{"formula": "Ba3Gd2P4S16", "sg": "Pbcn", "xc": "optB88-vdW", "spin moment of Gd [μB]": 6.89}